First-principles data

Calculations on WO$_{3}$ [P$\bar{4}$2$_{1}$m] (+3% shear strain between [110] and [001]) with DFT (PBEsol) yield an electron effective mass of 0.33 mₑ. Experimentally, unstrained WO3 (P21/c) has an electron mass of 0.9 m_e (298 K, approximate value).